Simulation summary

Compound	Symmetry	System	Method	Remark	Result
initially bare TiN(100), after 5.6 exchanges per nm² of N for O	-	one impact of a neutral 25 eV Ar atom, impacting along the normal, in-plane distances 1.02 Å from the uppermost O and 1.35 Å from Ti 0.2 Å below the top, at 0 K, when the force on the projectile peaks	r2SCAN molecular dynamics	one trajectory, not a mean	force experienced by the projectile 24.8 eV/Å; distance r from the incident particle to the nearest Ti atom 1.75 angstrom; instantaneous penetration depth of the projectile from the topmost host atom (negative above it) -0.76 angstrom; kinetic energy E_kin of the bombarding particle 6.65 eV
zinc-blende GeSi	-	Co_Ge center, ordered model, charge q = 0, spin moment 1 μB per defect, n_def = 1×10²⁰ cm⁻³	r2SCAN + T-matrix and Boltzmann transport	this method missed its lab check; leaves out scattering by the defect's spin or reorientation; rough, as its electronic state depends on the k-points; the real, disordered material conducts heat much less well	lattice thermal conductivity κL at 300 K in the mass-only approximation for defect scattering 121 W/mK; lattice thermal conductivity at 300 K with defect scattering from force-constant changes only 32.4 W/mK
SiC	F-43m	under a constant hydrostatic tension of 2 GPa, in tension along [100], other stresses relaxed, stress and strain counted from the hydrostatic state	r²SCAN	-	true stress at 15% tensile strain 55.5 GPa; true stress at 17.5% tensile strain 63.9 GPa; true stress at 20% tensile strain 71.5 GPa; true stress at 22.5% tensile strain 78.2 GPa; true stress at 25% tensile strain 84.0 GPa; true stress at 27.5% tensile strain 88.6 GPa
missing N atom near the interface of an Al2O3 film on GaN(0001)	-	0.9 Å deep in GaN, interface 2, N-face (000-1) GaN/Al2O3	TASK	one site in one model; includes a wider rearrangement of the stack; a lower state of another sort isn't counted; the same calculation in HSE06 missed its lab check	+3/+1 CTL relative to the GaN VBM 0.08 eV
amorphous In-Zn oxide (In:Zn = 1:5)	-	O atom (bonded to 1 In and 3 Zn at 1.97 to 2.21 Å), defect-free, quenched sample 4	r²SCAN	such values missed their lab check; a learned potential made the glass	oxygen-17 quadrupolar coupling C_Q -2.29 MHz; EFG asymmetry parameter η 0.49
zinc-blende GaAs	F-43m	B on Ga's site next to a vacancy of Ga, charge -1, spin 1, about Cs symmetry, nucleus: Ga with 4 As at 2.44 to 2.50 Å, 4.32 Å from the atom with the most spin, mean of 2 alike	HSE	the isotropic part lacks core polarization	isotropic hyperfine parameter a(⁶⁹Ga) -19.6 MHz; axial hyperfine coupling constant b of ⁶⁹Ga (with A∥ = a + 2b) 1.23 MHz
wurtzite gallium nitride	-	nearest-neighbor Mn_Ga–In_Ga pair, charge 0, spin 2, about Cs symmetry, nucleus: Mn with 4 N at 1.92 to 2.03 Å, part of the defect and with the most spin	HSE	-	net spin within the atom's Voronoi cell 3.798 electrons; atomic s spin population ρs (PAW sphere) 0.025 electrons; p-projected spin magnetization within the atom's PAW sphere 0.055 electrons; Nd↑ − Nd↓ in the atom's PAW sphere 3.629 electrons
the reaction BH3* → BH2* + H* on Ru(0001) precovered with 11.8 O per nm²	-	1.02 nm² cell	rev-vdW-DF2	this method missed its lab check on clean surfaces' barriers; any barrier to entering the layer is left out	transition-state energy referenced to the vapor-phase reactant -1.31 eV
zero-bias junction of FE Hf0.5Zr0.5O2(001) (Pca2_1) with N-terminated TiN(111) on both sides	-	t = 8 cation planes, cation-ordered alloy, rock-salt TiN strained to lattice-match the film, sharp single-domain model, P measured from the cubic fluorite phase, 1/2 O vacancies per outermost cation at the top interface, P directed away from the top interface	r2SCAN+rVV10	the same calculation in HSE06 missed its lab check	EC − EF at the interface that the polarisation points away from 2.45 eV; electron Schottky barrier height with polarization pointing toward the interface 4.31 eV; hole injection barrier at the electrode from which the polarization points away 2.23 eV; hole barrier height for polarization directed toward the interface 0.37 eV
magnesium oxide	Fm-3m	Rh_Mg center, charge-state-specific ground-state geometry	DD-r2SCAN	the supercell may bias an open shell's anisotropy; not checked against measurements	dE_f/dε_∥ ((001) biaxial strain, tension positive, charge state -1, EF = E_VBM) -146 meV/%; rate of change of formation energy with axial tensile strain, stress applied along [110] only, charge -1, electron chemical potential at the valence band maximum -69 meV/%
Co in place of Al at the RuAl(110) / 3C-SiC(111) (Si-terminated) coincidence interface	-	area per solute 1.64 nm², supercell with 13:20 surface cells, rotation angle 16.1°, in-plane strains in SiC of 0.8% and -1.3%	r²SCAN	not checked against measurements; an idealized interface, with no sites tried inside the SiC	E_seg,FS (substitutional site in bulk RuAl, solute on the RuAl fracture surface, negative if favourable) -0.02 eV
hexagonal lanthanum oxide	P-3m1	nearest-neighbor Sr_La–Al_La pair, charge -1, C1 but nearly Cs symmetry, local vibrational mode: the 3rd highest of 4	r²SCAN	its lab check passed, but had no case like this	harmonic frequency 661 cm-1
V_O–2H complex near the interface of a-HfO2 on a-InGa3Zn2O8	-	z = 1.4 Å into amorphous InGa3Zn2O8, with z = 0 at interface 1	HISS	one site in one model; includes a wider rearrangement of the stack; a lower structure may be missing; the passivant doesn't stay bonded at the defect; not checked against measurements	passivation reaction energy referenced to H2 molecules, with the Fermi level at mid-gap of amorphous InGa3Zn2O8 (negative = exothermic) -3.88 eV
Y in place of Hf at the 180° domain wall on (010) in polar orthorhombic (Pca21) HfO2	-	with the tetragonal pattern kept and the polar layers in register, at +1% biaxial strain across the polar axis, charge -1, defect at (0, 0, 0) of the non-polar parent's cell, one defect per 53 Å² of wall, wall moving with oxygen staying in its cation tetrahedron	PBEsol on r2SCAN+rVV10 geometries	not checked against measurements; uncorrected for its images' field, which can attract the wall	Ea for the wall step through the defect, easier direction 0.157 eV; harder-direction activation barrier for a domain-wall step across the defect 0.170 eV; Ea for domain-wall motion past the defect (overall, easy direction) 0.392 eV; highest overall energy barrier for domain-wall motion past the defect in the harder direction 0.410 eV
polar orthorhombic (Pca21) HfO2 with La on 6.25% of the cation sites and W on 3.12% of the cation sites	-	stress-free, one quasi-random Hf29La2WO64 cell	r2SCAN+rVV10	-	one third of the trace of the static dielectric tensor at fixed strain 23.1; static dielectric constant along the long a axis at fixed strain 20.2; static dielectric tensor component ε22 at constant strain 25.5; static k value along the polar c axis at fixed strain 23.5
amorphous gallium-zinc oxide (1:5 Ga:Zn)	-	Zn atom (neighbours O at 1.86, 1.94, 2.19 and 2.26 Å; nearest metal Zn at 2.84 Å; 2.59 Å from the defect) at interstitial H (charge +1; as a hydroxyl; nearest metals Zn at 2.5 Å, Ga at 2.5 Å, Zn at 2.5 Å, Zn at 2.6 Å and Zn at 2.7 Å)	HSE06 on r2SCAN geometries	such values missed their lab check; a learned potential made the glass	⁶⁷Zn quadrupolar coupling constant C_Q -40.1 MHz; EFG asymmetry parameter η 0.80
the aqueous cleavage of the Si-N bond of Si(NH2)3-NH2 (a cluster model of silicon nitride) by water	-	no further explicit waters, etchant at 1 mol/L, associative path	PBE0-D3(BJ)/SMD//B3LYP-D4	this method missed its lab check	ΔG(separated reactants → reactant complex) at 25 °C 0.3 kJ mol⁻¹; ΔG at 25 °C from the separated reactants to the first transition state (Si–O bond formation with hydrogen transfer) 97.4 kJ mol⁻¹; relative Gibbs energy of the intermediate adduct (25 °C, separated reactants taken as zero) 2.0 kJ mol⁻¹; G(TS2) − G(separated reactants) for the Si–N bond-breaking step at 25 °C 5.2 kJ mol⁻¹; Gibbs energy ΔG of the post-reactive complex relative to the reactants at infinite separation (25 °C) -42.2 kJ mol⁻¹
HfN	Fm-3m	Cr migration by the interstitial mechanism	RPBE on r2SCAN geometries	not checked against measurements	migration barrier in all three dimensions 0.88 eV; transition-state solution energy of Cr, highest saddle, vs. elemental bulk Cr 8.76 eV
amorphous gallium-zinc oxide (1:1 Ga:Zn)	-	Zn atom (bonded to 4 O; 2.28 Å from the defect) at interstitial H (charge -1; as H on metal; nearest metals Zn at 1.7 Å, Zn at 1.8 Å, Zn at 2.3 Å, Zn at 2.4 Å and Zn at 2.7 Å)	r²SCAN	not checked against measurements; a learned potential made the glass; usually not the lowest form at this charge; includes a lasting rearrangement of the glass; without the cell's charged background, about 0.2 eV higher per unit of positive charge; with the core hole its sign may differ	initial-state contribution to the Zn 1s binding energy shift from the average over Zn atoms in the defect-free film -0.14 eV; Zn 1s binding energy shift without final-state effects, relative to the same atom in the absence of the defect -0.10 eV
gas-phase insertion pathway from GaF3 + GeH2 to Ga(GeH2F)F2	-	-	ωB97X-D3(BJ)	-	ΔSr(T = 298 K, P = 1 bar) -138.1 J/(mol K); change in zero-point energy on reaction 14.7 kJ mol⁻¹
Th diffusion in the Ir bulk	-	-	RPBE+D4	the same calculation in r2SCAN missed its lab check	diffusion activation energy Q, including any defect formation 4.07 eV
lone Sn adatom on the H-terminated diamond(111) surface, one H per top-layer C atom	-	-	r2SCAN+rVV10	this method missed its lab check on metal adatoms	E_ads (vs. isolated atom, negative = bound) -0.498 eV
HfO2(-111) (monoclinic, hydroxylated, 2.3 terminal OH nm⁻² + 2.3 bridging OH nm⁻²)	-	surface O atom (bonded to 2 Hf, and to Hf of the adsorbate; 0.7 Å below the adsorbate-free surface's top heavy atom) beside the adsorbed product of the step O-H* + O-Hf(OtBu)3* → (O)2Hf(OtBu)2* + tBuOH (earlier: Hf(OtBu)4 binds at O-H and loses OtBu as tBuOH), adsorption density 0.76 nm⁻²	r2SCAN ΔSCF on r2SCAN+rVV10 geometries	its lab check passed, but had no case like this; the product may have lower forms	O 1s BE (vs. E_vac of the adsorbate-free surface, one-point calibration to experiment) 535.13 eV; O 1s relative binding energy (substrate line set to zero) -0.07 eV; O 1s core-level shift excluding final-state screening, relative to the same line of the substrate -0.16 eV; O 1s core-level shift from the substrate line (final-state part only) 0.09 eV
non-crystalline In–Ga–Zn oxide with [In]:[Ga]:[Zn] = 10:1:1	-	O atom (bonded to 3 In; 3.38 Å from the defect) at an O vacancy (charge +2; the missing O was bonded to 4 In; nearest metals In at 2.1 Å, In at 2.4 Å, In at 2.4 Å, In at 2.7 Å and In at 3.6 Å)	r²SCAN	not checked against measurements; a learned potential made the glass; without the cell's charged background, about 0.2 eV higher per unit of positive charge; with the core hole its sign may differ	initial-state contribution to the O 1s binding energy shift from the average over O atoms in the defect-free film 0.20 eV; O 1s binding energy shift without final-state effects, relative to the same atom in the absence of the defect 0.04 eV